Simulation summary

| crystal | symmetry | case | method | remark | result |
|---|---|---|---|---|---|
| the gas-phase dissociative ionization e⁻ + GeHF3 → GeHF2⁺ + F + 2 e⁻ | - | - | r²SCAN-D4//ωB97X-D3(BJ) | not checked against measurements | thermochemical reaction threshold ΔE(0 K) 14.46 eV |
| Co | Fm3̄m | freestanding 0.73 nm thick membrane with (110) surface orientation, made, thickness of 6 atomic planes | r²SCAN on rescaled PBEsol geometries | - | DOS at E_F 0.918 states/(eV atom) |
| gas-phase dissociation NHiPr → MeCH=NH + CH3 | - | parent molecule: isopropylaminyl radical | PBE0-D3(BJ)//ωB97X-D3(BJ) | not checked against measurements | bond dissociation energy at 0 K 0.83 eV |
| dimer-reconstructed Si(100)-(2×1) surface with each dimer atom capped by one Br | - | etch step Br2(g) → Br (held as an anion, near the surface but with no covalent bond to it) + Br (on its neighbour Si and the site's own Si), with the surface's Si-Si (the named bond) parted (the first reaction of Br2 near the Si-Si back bond of (*Si)2SiBr2; once the site has reacted with 1 Br2), A = 1.18 nm² per surface cell | HSE06-D3(BJ)//r²SCAN+rVV10 with a ωB97M-V cluster correction | not checked against measurements; includes the strain of a crowded layer; one ligand starts as a bridge to another atom | energy of adsorption before the reaction step (negative if bound) -0.23 eV; product energy with respect to the separated reactants 1.03 eV |
| non-crystalline InGaZnO₄ | - | In atom (neighbours O at 2.00, 2.05, 2.09 and 2.21 Å; nearest metal Zn at 2.96 Å; 2.36 Å from the defect) at an O vacancy (charge +2; the missing O was bonded to 3 In and 1 Zn; nearest metals In at 2.2 Å, Zn at 2.3 Å, In at 2.4 Å, In at 2.6 Å and Ga at 3.1 Å) | LAK on r²SCAN geometries | such values missed their lab check, which had only other elements; a learned potential made the glass | C_Q (e²qQ/h) of ¹¹⁵In -389 MHz; EFG asymmetry parameter η 0.64 |
| loss of one H atom from adsorbed CH₂CHCHCO to the Rh(211) surface, leaving CHCHCHCO* and H* | - | - | RPBE//rev-vdW-DF2 | - | E_TS − E_IS, with the adsorbed reactant as initial state 0.82 eV; apparent activation energy relative to the gas-phase reactant -0.81 eV |
| the Σ3 (55-4)/(-1-18)[1-10] asymmetric tilt grain boundary in bcc Ta | - | - | PBEsol + spin-orbit coupling + Landauer transport | the same calculation in r2SCAN missed its lab check | RA 0.507 fΩ m²; ⟨R⟩ for electrons impinging from the (554̄) grain 46.8 %; ⟨R⟩ for electrons impinging from the (1̄1̄8) grain 48.1 %; areal Landauer conductance 0.9357 ×10¹⁵ S/m² |
| amorphous Al₂O₃ on an amorphous In₃GaZn₂O₈ substrate | - | O atom (bonded to 1 H at 0.98 Å, 1 Al at 1.97 Å and 1 In at 2.06 Å; bonded to the added H; 2.0 Å into the amorphous In3GaZn2O8 from the interface) at an O vacancy with added H (charge +3; 2.2 Å into the amorphous In3GaZn2O8 from the interface) in a stack | PBEsol ΔSCF on HSE06 geometries | atoms' shifts narrowly missed their lab check; one small model of the interface; includes a wider rearrangement of the stack; atoms move off their sites; the passivant doesn't stay bonded at the defect | O 1s core-electron binding energy shift (ΔCEBE), zeroed at the interior average of the amorphous In₃GaZn₂O₈ film without the defect 2.17 eV; oxygen 1s chemical shift excluding final-state screening, referred to the average photoemission line inside the amorphous In₃GaZn₂O₈ film without the defect 1.29 eV; ΔBE(O 1s), final-state component, w.r.t. avg. BE inside defect-free a-In₃GaZn₂O₈ 0.88 eV |
| the reaction CH3C(CH2)(CH3)N* → CH3C(CH2)CH3* + N* on N-terminated ε-TaN(10-11) | - | - | optB88-vdW//rev-vdW-DF2 | not checked against measurements | energy of reaction with all species adsorbed separately -0.35 eV |
| [Mn(O₂)(H₂O)₄]⁺ in aqueous solution | - | distorted octahedral, quintet, ligand bound by 2 O; ligand, in any protonation state: peroxide | ωB97M-V/SMD//B3LYP-D4 with no outer waters | spin-contaminated | HOMO eigenvalue -9.190 eV; LUMO energy (may be a diffuse state) -0.425 eV; continuum-model energy of solvation -416.3 kJ mol⁻¹; dipole moment μ about the centre of mass 16.38 D |
| V | Im3̄m | (112) coherent twin boundary, with an in-plane translation away from the ideal structure | RPBE on r²SCAN geometries | not checked against measurements | fault energy per unit area 223 mJ/m² |
| Zn adatom on a free-standing 1T-PtSe₂ monolayer with a nearest-neighbour Se divacancy across the layer, one vacancy in the top and one in the bottom face | - | at the transition state for crossing the sheet | r²SCAN+rVV10 | - | distance from the sheet's mid-plane 0.00 angstrom; q_Bader(Zn) 0.65 e; Hirshfeld-partitioned spin magnetization on Zn 0.00 Bohr magnetons; total magnetic moment 0 Bohr magnetons; shortest Zn-Pt distance 2.33 angstrom; E_def(sheet) 1.50 eV |
| intermetallic LuIrSn | P6̄2m | cell and coordinates from the r²SCAN meta-GGA | LAK + Boltzmann transport with a constant relaxation time | the same calculation in r2SCAN missed its lab check on Hall coefficients for a constant mean free path; a component's sign depends on the scattering that is assumed; so anisotropic that a polycrystal's value can lie far from the mean | weak-field ordinary Hall coefficient at 295 K with the magnetic field along the a axis 0.647 ×10⁻¹⁰ m³/C; ordinary Hall resistivity per unit field ρ_H/B at 295 K for weak B along c (negative for electron-like conduction) 16.2 ×10⁻¹⁰ m³/C; ordinary ⟨R_H⟩ (295 K, B → 0, orientation average) 5.82 ×10⁻¹⁰ m³/C |
| Al(CH3)ClI adsorbed on Al/Sc-terminated Al3Sc(111) | - | - | r²SCAN+rVV10//rev-vdW-DF2 | the same calculation in rev-vdW-DF2 missed its lab check on binding energies; some starts fell apart, so it may be short-lived | Gibbs adsorption energy within the harmonic approximation at 200 °C and 10 Pa -0.80 eV; Gibbs adsorption energy within the harmonic approximation at 300 °C and 10 Pa -0.53 eV; Gibbs adsorption energy within the harmonic approximation at 400 °C and 10 Pa -0.26 eV |
| free-standing Hf₀.₅Zr₀.₅O₂ slab (parent phase: polar orthorhombic Pca21, orientation: (010), cation layers: 6) | - | clean slab, biaxial strain of +3%, polar axis along c, alternating Hf/Zr layers | HSE06 on r²SCAN+rVV10 geometries | not checked against measurements | surface energy σ (mean of both faces, relative to the equally strained crystal) 1.69 J m⁻²; energy above the unstrained bulk P21/c phase 628.5 meV per cation; bulk energy change from the unstrained monoclinic (P21/c) phase to the parent crystal at the slab's strain 132.9 meV per cation; vacuum-level difference ΔE_vac between the two sides (absolute value) 0.00 eV |
| NH₂/NH-terminated β-Si₃N₄(0001) (6.0 NH₂ nm⁻², 6.0 NH nm⁻²) | - | band of the symmetric C-H stretch of CH3 bonded to N (one mode per cell) at the reacting site after the step N-H* + SiMe2(NMe2)2 → N-SiMe(NMe2)2* + CH4, A_cell = 1.5 nm² | PBEsol | the product may have lower forms | mean length of the bonds involved in the stretch 1.113 angstrom |
| CH3CH2CH adsorbed on Ru(10-15) | - | - | rev-vdW-DF2 | this method missed its lab check | formation energy referenced to gas-phase CH₄ and H₂ 1.43 eV |
| SiCl₂ on the Sc/Si-terminated ScSi(010) surface (c < a < b setting) | - | - | rev-vdW-DF2 | - | vibrational zero-point energy change accompanying adsorption 0.01 eV; sum of net atomic Bader charges over the adsorbate -1.49 e; work function shift on adsorption at 1 adsorbate per 1.16 nm² 0.86 eV; harmonic ν_max of the adsorbate 241 1/cm |
| the gas-phase reaction Ru(EtCp)(dmpd) + Si(OH)4 → Ru(OSi(OH)3)(EtCp) + Hdmpd | - | second reactant: a molecular model of a silanol, in a model with no Si-H; surface modeled: silica; Hdmpd: 2,4-dimethyl-1,3-pentadiene, dmpd: 2,4-dimethylpentadienyl | PBE0-D3(BJ)//ωB97X-D3(BJ) | not checked against measurements; the new group bends back onto the metal, which a surface may not allow | ΔH_r(T = 298 K) 154.5 kJ mol⁻¹ |
| orthorhombic Hf₀.₅Zr₀.₅O₂(100)/amorphous SiO₂ stack | - | Zr atom (bonded to 7 O at 2.02 to 2.33 Å; 1.0 Å into the orthorhombic Hf0.5Zr0.5O2 from the interface) in a stack | PBEsol ΔSCF on HSE06 geometries | atoms' shifts narrowly missed their lab check; one small model of the interface; the alloy is an ordered stand-in | Zr 3d CLS (ref. mean BE inside o-Hf₀.₅Zr₀.₅O₂) 0.03 eV; initial-state part of the Zr 3d shift (relative to the mean line inside the orthorhombic Hf0.5Zr0.5O2) -0.10 eV; final-state (screening) part of the Zr 3d shift (relative to the mean line inside the orthorhombic Hf0.5Zr0.5O2) 0.13 eV |
| a-In-Ga-O (cation ratio In:Ga = 1:5) | - | O atom (neighbours Ga at 1.84 Å (which has 4 O), Ga at 1.99 Å (5 O), In at 2.19 Å (5 O); H at 1.93 Å; 1.93 Å from the defect) at interstitial H (charge 0; as H on metal; nearest metals Ga at 2.1 Å, Ga at 2.2 Å, Ga at 2.9 Å, Ga at 2.9 Å and In at 3.1 Å) | HSE06 on r²SCAN geometries | a learned potential made the glass; the structure isn't a minimum in HSE06; this form is never the stable one in HSE06 | one-third of the trace of the ¹⁷O hyperfine tensor -66.0 MHz; ¹⁷O hyperfine principal value (smallest in magnitude) -32.0 MHz; principal value of A(¹⁷O) with the second-largest magnitude -33.0 MHz; ¹⁷O hyperfine coupling A_zz (largest-magnitude principal value) -133 MHz |
| niobium selenide (Nb₃Se₄) | P6₃/m | cell and coordinates from the r²SCAN meta-GGA | LAK + Boltzmann transport with a constant mean free path | the same calculation in r2SCAN missed its lab check; the mean Hall coefficient's sign depends on the scattering that is assumed; so anisotropic that a polycrystal's value can lie far from the mean | weak-field ordinary Hall coefficient at 295 K with the magnetic field along the a axis 0.632 ×10⁻¹⁰ m³/C; ordinary Hall resistivity per unit field ρ_H/B at 295 K for weak B along c (negative for electron-like conduction) -32.5 ×10⁻¹⁰ m³/C; ordinary ⟨R_H⟩ (295 K, B → 0, orientation average) -10.4 ×10⁻¹⁰ m³/C |
| wurtzite GaN | P6₃mc | Bᵢ, q = +3, defect density 1×10²⁰ cm⁻³, without phonon-carrier scattering, orientational average | PBEsol (partly with r²SCAN force constants) + T-matrix and Boltzmann transport | the same calculation in r2SCAN missed its lab check on dopants that give free carriers; the defect's scattering is probably a little low; from a small supercell, whose images affect the defect strongly; rough, as an atom is too loosely held to be harmonic; the force constants are rough | κ_lat at room temperature with boundary scattering (L = 20 nm) 13.2 W/m-K; κ_lat at room temperature with boundary scattering (L = 100 nm) 23.7 W/m-K; κ_lat at room temperature with boundary scattering (L = 1000 nm) 32.2 W/m-K |
| beta-Ga₂O₃ | - | Li_Ga, ground-state configuration in each charge state | HSEsol | not checked against measurements | lowest principal value of the force dipole tensor at defect charge q = -2, Fermi level at the top of the valence band (positive when it dilates the crystal) 2.8 eV; P_2 (principal elastic dipole components ordered P_1 ≤ P_2 ≤ P_3, positive = expansive), q = -2, E_F = E_VBM 4.0 eV; maximum principal elastic dipole, charge -2, E_F − E_VBM = 0 (positive for expansion) 4.4 eV |